Simulation summary

| compound | case | functional | result |
|---|---|---|---|
| the reactant complex of the gas-phase abstraction Al(CH3CH(CH3)O)(CH3)2 + Br → Al(CH3C(CH3)O)(CH3)2 + HBr | doublet | ωB97X-D3(BJ) | S_rel (298 K, 1 bar, separated reactants as zero) -117.9 J/(mol K); additional inter-reactant Al–Br bond distance 2.28 Å; MBO of the extra Al–Br bond between the two reactants 1.07; net Hirshfeld charge on the first reactant moiety 0.23 e; N_α − N_β on the first reactant fragment 0.96 |
| reactant complex (RC) of the protolysis NiClI(g) + HI(g) → NiI₂(g) + HCl(g) | triplet | ωB97X-D3(BJ) | S_rel (298 K, 1 bar, separated reactants as zero) -112.6 J/(mol K); net Hirshfeld charge on the first reactant moiety -0.28 e; N_α − N_β on the first reactant fragment 1.90 |